Simulation summary

crystal; symmetry; method; remark; formation energy [eV per atom]
CaS₃; Aea2; r2SCAN+D3(BJ); doubtful: it includes the strain energy of another functional's geometry; -1.25